DFT results

formula, system, method, cell length a [Å], average nearest-neighbour interatomic distance [Å], vertical distance between the top and bottom atoms [Å]
Tl3Yb, "film, in (111) orientation,, slab thickness of about 8 Å", DFT (PBEsol), 6.654, 3.298, 5.630